Computed values

- Pt₃PdNb₄Ge₄ [Pm, #6]: HSEsol computed band gap 0.00 eV